Calculated properties

PET-OMAD-S (machine-learned potential) run on magnesium zinc telluride (MgZnTe2) [R3m] finished: frequency of the lowest Γ-point optical mode (negative values denote imaginary frequencies) = 38.40 cm-1